Ag3Mg4Ge in #166 was studied in r²SCAN, where its near-Fermi-level density of states (DOS, window half-width ≈ 0.2 eV) equals 0.270 states/eV per atom. Within HSE06, Au2U in #65 is found to have a calculated band gap of 0.00 eV. Within GW (G₀W₀@r²SCAN), B5SbAs4 in R3m is found to have a calculated band gap of 1.29 eV. Within TM, GaAlTe2 in #8 (biaxial ε_∥ = +3%, (001) plane) is found to have a hole effective mass m_h* harmonically averaged over directions of 0.300 m0. Within r²SCAN, PbPtSr in #198 (biaxial ε_∥ = +1.5%, (001) plane) is found to have a V/N of 30.5 A^3/atom. MnCrVGe in #216 (uniaxial strain ∥ [110]: -1.2%) was studied in PBEsol (remark: doubtful), where its near-Fermi-level density of states (DOS, window half-width ≈ 0.2 eV) equals 0.810 states/eV per atom, its avg. Fermi velocity v_F equals 2.002 10⁵ m/s, its spin polarization ratio near the Fermi energy equals -68.73 %, its maximum atom-resolved spin moment equals 1.327 μB, its magnetocrystalline anisotropy energy E_MCA (positive favors an easy axis) equals -0.002 meV/atom and its MCA energy density (+ easy axis, − easy plane) equals -0.032 MJ/m³. AlAgBaF6 in #149 (under 1.5 GPa) was studied in G0W0+BSE, where its E_b (lowest direct exciton) equals 2.808 eV and its n_BSE(589 nm) equals 1.448. Within rev-vdW-DF2, WTa4Te10 in #160 (remark: doubtful: it includes the strain energy of another functional's geometry) is found to have a formation energy per atom of -0.21 eV/atom. Within BLYP, Mo3Cr2 in P4/mmm (remark: doubtful: it includes the strain energy of another functional's geometry) is found to have a formation energy per atom of 0.12 eV/atom. Within LDA, WSBr4 in P-1 (remark: doubtful) is found to have a hole effective mass m_h* harmonically averaged over directions of 1.856 m0. TiGeO4 in I-4 (on the lattice of SiGeO4) was studied in SCAN0, where its calculated E_g^dir equals 7.491 eV. RuY in #194 was studied in HSE06, where its bulk modulus B equals 108 GPa. Within r²SCAN+rVV10, SnGeSe2 in #31 (uniaxial strain ∥ [100]: +0.5%) is found to have a d_max from Sn to its first coordination shell of 2.761 Å and a mean transverse strain ε_trans of -0.200 %. Within rVV10, tetragonal lead(II) oxide (applied [100]–[001] shear of +4.5%) is found to have a conduction-band effective mass of 0.31 m0. RuKO3 in #14 (biaxial ε_∥ = +1%, (001) plane) was studied in optPBE-vdW, where its net magnetic moment μ equals 0.20 μB per atom. AlTi4CN2 in #187 was studied in PBEsol, where its near-Fermi-level density of states (DOS, window half-width ≈ 0.2 eV) equals 0.418 states/eV per atom. Within r²SCAN, CoPtSi in P4/nmm (-2.25% uniaxial strain along [001]) is found to have a V/N of 12.5 A^3/atom. SnLa2SrO6 in #146 was studied in r²SCAN, where its hole effective mass m_h* harmonically averaged over directions equals 1.665 m0. Within PBEsol, MgCdRh8Zn4Sn2 in I4/mmm (on the lattice of MgCdRh8Zn4Ge2) is found to have an elastic stiffness constant C33 of 300.5 GPa, an elastic stiffness constant C44 of 125.4 GPa, a VRH Poisson's ratio of 0.325, an aggregate compressional wave velocity V_P of 5.698 km/s, a S-wave velocity of the polycrystalline material of 2.904 km/s and a Θ_D (elastic) of 404.9 K. Within SevenNet-l3i5 (machine-learned potential), NiPt5Ge3 in #38 (under 6 GPa) is found to have a V/N of 14.8 A^3/atom. Within rev-vdW-DF2, Co4W in #87 is found to have a near-Fermi-level density of states (DOS, window half-width ≈ 0.2 eV) of 1.347 states/eV per atom, a spin polarization ratio near the Fermi energy of -23.73 % and a maximum atom-resolved spin moment of 0.962 μB. Within r²SCAN, In3Pu in #221 is found to have a formation energy per atom of -0.43 eV/atom. Y5OSe4 in #87 was studied in PBEsol, where its bulk modulus B equals 89 GPa. PbCaTe2 in #123 was studied in SG4, where its calculated band gap equals 0.92 eV.